DFT-PBEsol gives yttrium replacing Hf at the (-111) twin boundary in monoclinic HfO2 (charge -1, one solute atom per 1.32 nm²) (remark: not checked against measurements; no finite-size charge correction; the two grains differ in potential) a ΔE_seg for the lowest-energy segregation site, bulk HfO2 substitutional reference (negative = attractive) of -0.61 eV.